Crystal & System & Method & Remark & Result \\
\hline
C₂H₂ on trimethylsilylated α-cristobalite SiO₂(101) (2.4 OSiMe3 and 2.4 OH per nm²) & 0.61 intact molecules per nm² & ωB97M-V//r²SCAN+rVV10 & not checked against measurements; one of several forms of this termination; at best metastable, as a reacted form is lower in r2SCAN+rVV10 & adsorption energy (negative if bound) -0.37 eV \\
HF adsorbed on amorphous HfO2 with 6.7 OH per nm² & coverage 0.84 per nm², intact & RPA+rSE@PBEsol//r²SCAN+rVV10 & not checked against measurements; partly dissociated, with a bond stretched by over 18%; one small patch, and a learned potential made the glass; at best metastable, as a reacted form is lower in r2SCAN+rVV10 & adsorption energy (negative if bound) -0.85 eV \\
Ru(101̄1) with adsorbed CH₂CHCCH & - & RPBE//rev-vdW-DF2 & the same calculation in rev-vdW-DF2 missed its lab check & adsorption energy E_ads (negative = bound) -2.78 eV; ΔE_form (ref. CH₄(g) and H₂(g)) 4.34 eV \\
trisilylamine adsorbed on hydroxylated anatase TiO2(001), with 4.7 terminal OH per nm² & 0.78 intact molecules per nm² & r²SCAN+rVV10 & not checked against measurements; the real surface's reconstruction is left out & adsorption energy (negative if bound) -0.75 eV \\
SiH2(NHtBu)2 adsorbed on bare cubic TaN(100), distorted & 0.65 intact molecules per nm² & vdW-DF2 & the same calculation in r2SCAN+rVV10 missed its lab check; the thin slab distorts; the surface is metastable, as it has a lower form & adsorption energy (negative if bound) -1.60 eV \\
BH₃ on the 2×1 Si(100) surface, each dimer half OH- and half H-terminated, with the OH ends all on one side of the row & 0.85 intact molecules per nm² & ωB97M-V//r²SCAN+rVV10 & not checked against measurements; counts from the monomer, though the vapour can be largely dimers & adsorption energy (negative if bound) -1.13 eV \\
HexSH adsorbed on β-Si3N4(0001) with 6.0 NH2 and 6.0 NH per nm² & 0.67 intact molecules per nm² & RPBE-D3//r²SCAN+rVV10 & not checked against measurements & adsorption energy (negative if bound) -0.65 eV \\
dicobalt hexacarbonyl tert-butylacetylene adsorbed on bare W(110) & 0.67 intact molecules per nm² & rev-vdW-DF2 & the same calculation in r2SCAN+rVV10 missed its lab check; partly dissociated, with a bond stretched by over 18% & adsorption energy (negative if bound) -7.79 eV \\
SiO adspecies on the Si termination of C54 TiSi₂(111) & - & r²SCAN+rVV10//rev-vdW-DF2 & the same calculation in rev-vdW-DF2 missed its lab check & adsorption energy E_ads (negative = bound) -2.55 eV; formation energy referenced to gas-phase H₂O, SiH₄ and H₂ -0.80 eV \\
H₂ + clean bixbyite Y₂O₃(111) system & 0.52 intact molecules per nm² & RPBE-D3//r²SCAN+rVV10 & - & adsorption energy (negative if bound) -0.15 eV \\
adsorbed CH₃CCH on Al-terminated Al₃Ta(110) & - & r²SCAN+rVV10//rev-vdW-DF2 & the same calculation in rev-vdW-DF2 missed its lab check & adsorption energy E_ads (negative = bound) -1.75 eV; ΔE_form (ref. CH₄(g) and H₂(g)) 3.56 eV \\
SiO* on Si-terminated tetragonal MoSi₂(112) with O* preadsorbed at 14.5 nm⁻² & lateral cell area: 1.24 nm² & r²SCAN+rVV10//rev-vdW-DF2 & the same calculation in rev-vdW-DF2 missed its lab check on clean surfaces; the surface itself rearranges; the layer rearranges into a higher form than its reference, and a lower one may exist; the layer has a lower arrangement that the search missed; may include a further rebuilding of the surface & adsorption energy E_ads (negative = bound) -1.76 eV; adsorption energy difference from the bare surface (positive if weaker) 1.04 eV \\
adsorption structure of MoCl₅ on bare, non-hydroxylated α-Al₂O₃(0001) & 0.73 intact molecules per nm² & RPBE-D3//r²SCAN+rVV10 & not checked against measurements; partly dissociated, with a bond stretched by over 18%; at best metastable, as a reacted form is lower in r2SCAN+rVV10; a bond of the surface opens & adsorption energy (negative if bound) -3.23 eV \\
AlF adsorbed on Al-terminated Al3Ti(110) & - & RPBE//rev-vdW-DF2 & the same calculation in rev-vdW-DF2 missed its lab check & adsorption energy E_ads (negative = bound) -1.65 eV; formation energy, ΔE_form, using solid Al, HF gas and H₂ gas as references -1.60 eV \\
PH₃ on an otherwise clean Ir(111) surface & 0.98 intact molecules per nm² & RPBE & the same calculation in r2SCAN+rVV10 missed its lab check; at best metastable, as a reacted form is lower in r2SCAN+rVV10 & adsorption energy (negative if bound) -1.28 eV \\
CH₃CH(CH₃)NCHCH₃ on Al/Ni-terminated NiAl(110) & - & r²SCAN+rVV10//rev-vdW-DF2 & the same calculation in rev-vdW-DF2 missed its lab check & adsorption energy E_ads (negative = bound) -1.11 eV; formation energy referenced to gas-phase CH₄, NH₃ and H₂ 4.02 eV \\
adsorption system of SnCl₄ on hydroxylated ZrO₂(1̄11) (monoclinic phase), 4.5 bridging OH nm^-2 & 0.75 intact molecules per nm² & ωB97M-V//r²SCAN+rVV10 & not checked against measurements; a bond of the surface opens & adsorption energy (negative if bound) -2.78 eV \\
HBr on the bare InP(110) surface & 0.68 intact molecules per nm² & ωB97M-V//r²SCAN+rVV10 & the same calculation in r2SCAN+rVV10 missed its lab check; at best metastable, as a reacted form is lower in r2SCAN+rVV10 & adsorption energy (negative if bound) -0.44 eV \\
HF/AlN(101̄0)-(OH,H) with one OH on every top Al and one H on every top N & 1.08 intact molecules per nm² & rev-vdW-DF2//r²SCAN+rVV10 & not checked against measurements; the surface is metastable, as it has a lower form & adsorption energy (negative if bound) -0.71 eV \\
C₂H₄ at the OH-terminated 4H-SiC(0001) surface, one OH per topmost Si & 1.02 intact molecules per nm² & ωB97M-V//r²SCAN+rVV10 & not checked against measurements; an idealized termination & adsorption energy (negative if bound) -0.23 eV \\
atomic H adsorbed on GaN(0001), with H on three in four of the top Ga atoms & adsorbate density 0.95 nm^-2 & r²SCAN+rVV10 & not checked against measurements; the slab has an unscreened polarization field; at best metastable, as a reacted form is lower in r2SCAN+rVV10; a bond of the surface opens & adsorption energy (negative if bound) -1.04 eV; E_ads (vs. ½ H₂) 1.29 eV \\
MoCl₅ adsorbed on Mo(110) already carrying 5.3 Cl adatoms per square nanometre & lateral cell area: 1.12 nm² & RPBE//rev-vdW-DF2 & the same calculation in rev-vdW-DF2 missed its lab check on clean surfaces; the layer rearranges into a higher form than its reference, and a lower one may exist; it may split as it lands & adsorption energy E_ads (negative = bound) -1.87 eV \\
CH2NH adsorbed on Cu(111) & - & rev-vdW-DF2 & this method missed its lab check & adsorption energy E_ads (negative = bound) -0.75 eV; formation energy referenced to gas-phase CH₄, NH₃ and H₂ 1.66 eV \\
adsorbed NH₃ on the Si-terminated (011) surface of MnP-type RhSi (axis convention b < a < c) & - & rev-vdW-DF2 & this method missed its lab check & adsorption energy E_ads (negative = bound) -1.16 eV \\
NH₂ on the bare Cu₂O(111) surface & 0.81 intact molecules per nm² & rev-vdW-DF2//r²SCAN+rVV10 & not checked against measurements; distant slab atoms move, so it may depend on the cell's size; the surface is metastable, as it has a lower form & adsorption energy (negative if bound) -2.78 eV \\
iPrOH adsorbed on fluorinated β-Ga2O3(010), with 2.9 terminal F and 8.7 bridging F per nm² & coverage 0.73 per nm², intact & ωB97M-V//r²SCAN+rVV10 & not checked against measurements; the surface is metastable, as it has a lower form; a bond of the surface opens & adsorption energy (negative if bound) -1.95 eV \\